With r²SCAN+rVV10, we obtain for W2Mo2Se3Te5 (Cm) (at 4 GPa) a hole mass (harmonic mean over directions) of 1.058 m_e.
Calculations on tellurium(IV) oxide (No. 46) (+1.5% shear strain between [001] and [100]) with r2SCAN yield a hole mass (harmonic mean over directions) of 1.714 m_e, an energy relative to the unstrained cell of 0.113 meV/atom and a shear stress of 0.157 GPa.
Calculations on RbKNaP (No. 186) with LDA yield a hole mass (harmonic mean over directions) of 1.004 m_e, a shear modulus (Hill average) of 11.71 GPa, a Young's modulus (Hill average) of 29.42 GPa, an elastic constant C11 of 40.30 GPa and an elastic constant C12 of 13.85 GPa.
Calculations on trigonal Se (P3121) with vdW-DF2 yield a hole mass (harmonic mean over directions) of 0.426 m_e. Measurements on it find a hole mass of 1.4 m_e (trigonal, density-of-states).
Calculations on carbon dioxide (No. 136) with r²SCAN+D3(BJ) (remark: doubtful) yield a hole mass (harmonic mean over directions) of 3.454 m_e.
Calculations on magnesium molybdate (No. 88) with r2SCAN (remark: doubtful) yield a hole mass (harmonic mean over directions) of 1.788 m_e.
With r2SCAN, we obtain for Ag2O3 (Fdd2) (-1% biaxial strain in the (100) plane) (remark: doubtful) a hole mass (harmonic mean over directions) of 2.884 m_e.
With AK13, we obtain for ZnWS4 (C2/c) (remark: doubtful) a hole mass (harmonic mean over directions) of 0.388 m_e.